DFT results

At the r²SCAN level, HfPa2SiN2 in P63/mmc, no. 194 shows a MCIA on diamond(001) (strain ≤ 2%) of 127 Å².